formula  case  theory  remark  result
isolated Y_ad on θ-TaN(0001) (clean, Ta termination)  -  transition-state theory on rev-vdW-DF2  the same calculation in r2SCAN+rVV10 missed its lab check on barriers  Γ_hop per path in the easiest direction at 25 °C 3e+10 s⁻¹; Γ_hop per path in the easiest direction at 100 °C 6.8e+10 s⁻¹
Ga-site vacancy close to the HfO₂/GaN(0001) interface  1.6 Å into the GaN from interface 2 (N-face (000-1) GaN against HfO₂), site bonded to 4 N  hybrid DFT (HSE06)  one site in one model; includes a wider rearrangement of the stack; not converged with the cell's size; this method missed its lab check  E_t − E_v (+2/+1), GaN 1.43 eV; energy from the +2/+1 defect transition level up to the GaN CBM 1.78 eV; E(+2/+1) − E_V, with E_V of amorphous HfO₂ 2.10 eV; E_C − E_t (+2/+1, a-HfO₂) 3.45 eV; E_t − E_v (+1/0), GaN 1.89 eV; energy from the +1/0 defect transition level up to the GaN CBM 1.32 eV
a-Ga-Zn-O (cation ratio Ga:Zn = 5:1)  Zn atom (bonded to 5 O; 3.89 Å from the defect) at an O vacancy (charge +2; the missing O was bonded to 3 Ga; nearest metals Ga at 1.9 Å, Ga at 2.6 Å, Ga at 2.8 Å, Ga at 3.0 Å and Ga at 3.0 Å)  DFT (r2SCAN)  not checked against measurements; a learned potential made the glass; includes a lasting rearrangement of the glass; without the cell's charged background, about 0.2 eV higher per unit of positive charge; with the core hole its sign may differ  initial-state Zn 1s core-level binding energy shift relative to the Zn average in the defect-free film 0.49 eV; Zn 1s binding energy shift in the initial-state approximation, relative to the same atom without the defect 0.50 eV
gaseous ZrCl3(NC4H8)  name: trichloro(pyrrolidino)zirconium  binary-encounter-Bethe (BEB) theory on G0W0 levels//ωB97X-D3(BJ)  not checked against measurements  maximum total electron-impact ionization cross section 27.4 Å²; incident electron energy at maximum ionization cross section 72 eV